Simulation summary

La3Pt4Al4 (Immm, no. 71) | DFT (r2SCAN) | shear modulus μ: 36.9 GPa | Young's modulus: 99.5 GPa | Poisson's ratio: 0.35 | density: 9.60 g/cm3 | bulk modulus of elasticity: 109 GPa | A_U: 1.2
Zr3Mn2In (P4/mmm, no. 123) | DFT (r2SCAN) | N(E_F): 0.82 per eV per atom
Au12Zn6Ge (R-3) | DFT (r2SCAN) | unscreened plasma frequency: 5.53 eV | root-mean-square Fermi velocity: 8.55 ×10⁵ m/s | interconnect figure of merit ρλ: 14.5 ×10⁻¹⁶ Ω m² | ħω_p,min: 5.14 eV | maximum plasma frequency: 6.23 eV | product of resistivity and electron mean free path along the most favourable axis: 12.0 ×10⁻¹⁶ Ω m²
Cr5Os (P4/mmm) | DFT (r2SCAN) | mean Bader effective charge Q_B of Cr: 0.22 e | mean Bader effective charge Q_B of Os: -1.08 e
VRhPt2 (P4/mmm, no. 123) | DFT (r2SCAN) | bandgap calculated with spin–orbit coupling (SOC): 0.00 eV
Cs2KPdF6 (I4/mmm, no. 139) | hybrid DFT (HSE06) | largest absolute integrated magnetization in any Pd atomic sphere: 0.62 μB | largest absolute integrated magnetization in any F atomic sphere: 0.12 μB
LiMnI3 (C2/m, no. 12) | r2SCAN+U+rVV10 | electron effective mass along b: 1.2 mₑ | effective electron mass at 10° to the a* axis: 40 mₑ
RbCdPdBr6 (C2, no. 5) | r2SCAN+rVV10 | electron effective mass along b: 12 mₑ | effective electron mass at 11° to the a* axis: 14 mₑ | electron effective mass m_e* at 11° from c: 24 mₑ
PrTbYb2S6 (P21/m) | r2SCAN+rVV10 (remark: 4f moments left out) | d(log moment)/d(log volume): -0.23 | bulk modulus of elasticity: 76.5 GPa
Ca2AlSn (P21/m) | DFT (r2SCAN) (remark: metallic, and in good metals electrons carry most of the heat) | ratio of bulk modulus to shear modulus: 1.44 | compressional wave velocity: 4.95 km/s | transverse acoustic velocity: 2.97 km/s | mean sound velocity v_m: 3.29 km/s | Debye temp.: 317 K | κ_L,min: 0.64 W/m·K
Pd6Au2Bi (C2/m) | DFT (r2SCAN) | density of states at the Fermi level with spin-orbit coupling: 0.50 per eV per atom
Ti2PdCu (P4/mmm) | DFT (r2SCAN) | titanium 3d occupation number per atom: 2.9 | occupied Ti 3d band centre relative to E_F: -1.70 eV | palladium 4d occupation number per atom: 9.2 | occupied Pd 4d band centre relative to E_F: -3.97 eV | copper 3d occupation number per atom: 9.7 | occupied Cu 3d band centre relative to E_F: -3.33 eV